Simulation summary

| Formula | Symmetry | Theory | Result |
|---|---|---|---|
| Ni3Rh2 | Immm, orthorhombic | DFT-r2SCAN | average Bader charge of Ni 0.15 e; average Bader charge of Rh -0.23 e |
| MnMoTa2 | Fm-3m, cubic | DFT-r2SCAN | average Bader charge of Ta 0.63 e; average Bader charge of Mo -0.74 e; average Bader charge of Mn -0.53 e |